alpha-As2Te3 in No. 12, As-site Cd (CdAs), on the 4i site with 6 Te neighbours at a mean 2.87 Å | DFT-HSE06 | distance from the Cd atom to its nearest neighbour, Te (charge +1): 2.71 Å | displacement of the Cd atom from the lattice site (charge +1): 0.79 Å | distance from the Cd atom to its nearest neighbour, Te (charge -1): 2.89 Å | displacement of the Cd atom from the lattice site (charge -1): 0.16 Å
2H-MoTe2, Mo-site Cd (CdMo) | r2SCAN+rVV10 (remark: this charge state isn't settled) | distance from the Cd atom to its nearest neighbour, Te (charge +1): 2.83 Å | displacement of the Cd atom from the lattice site (charge +1): 0.46 Å | distance from the Cd atom to its nearest neighbour, Te (charge 0): 2.85 Å | displacement of the Cd atom from the lattice site (charge 0): 0.32 Å | distance from the Cd atom to its nearest neighbour, Te (charge -1): 2.84 Å | displacement of the Cd atom from the lattice site (charge -1): 0.21 Å